Simulation summary

Within r2SCAN, BaCuIn2Ge [I4mm] is found to have a ρλ product along the least favorable axis of 51.4 ×10⁻¹⁶ Ω m².
Within r2SCAN, lanthanum palladium boride (La₂Pd₆B) [R3̄m] is found to have a ρλ product along the least favorable axis of 40.5 ×10⁻¹⁶ Ω m².
silver platinum telluride (AgPtTe₄) [C2/m] was studied in r2SCAN+rVV10, where its ρλ product along the least favorable axis equals 20.9 ×10⁻¹⁶ Ω m².
Within r2SCAN, TiNbGa6 [P4/mmm] is found to have a ρλ product along the least favorable axis of 31.2 ×10⁻¹⁶ Ω m².
Within r2SCAN, Ba2Ir2As2N [P-1] is found to have a ρλ product along the least favorable axis of 82.9 ×10⁻¹⁶ Ω m².
Within r2SCAN, Li6AuCd5 [Immm] is found to have a ρλ product along the least favorable axis of 11.9 ×10⁻¹⁶ Ω m².
Within r2SCAN, the Y-Ir-Ga compound YIrGa₃ [P2₁/m] is found to have a ρλ product along the least favorable axis of 37.7 ×10⁻¹⁶ Ω m².
Within r2SCAN, the Sr-Zn-In-Al compound Sr₂Zn₄In₃Al [P4̄m2] is found to have a ρλ product along the least favorable axis of 18.6 ×10⁻¹⁶ Ω m².
the Ba-La-Y compound BaLa₁₄Y [Amm2] was studied in r2SCAN, where its ρλ product along the least favorable axis equals 42.1 ×10⁻¹⁶ Ω m².
Within r2SCAN, the Ir-Fe-Ga compound Ir₂FeGa [P4/mmm] is found to have a ρλ product along the least favorable axis of 27.2 ×10⁻¹⁶ Ω m² and a spin polarisation of the current of 18 %.
Within r2SCAN, SrPtSi3 [I4mm] is found to have a ρλ product along the least favorable axis of 20.0 ×10⁻¹⁶ Ω m².
Within r2SCAN, U2Pt2Sn [P42/mnm] is found to have a ρλ product along the least favorable axis of 31.1 ×10⁻¹⁶ Ω m² and a spin polarisation of the current of -20 %.